When CaO6SrZr2 (I-42m, no. 121) is calculated with hybrid DFT (HSE06), the energy of mixing from SrZrO3 and CaZrO3 in the I4/mcm structure is -0.020 meV/atom. We ran rigid-ion Morse (force field) on CaO12Sr3Zr4 (P-42m, no. 111) (remark: doubtful: the cell and its end members may not have kept one structure) and found that its energy of mixing from SrZrO3 and CaZrO3 in the I4/mcm structure is 4.225 meV/atom.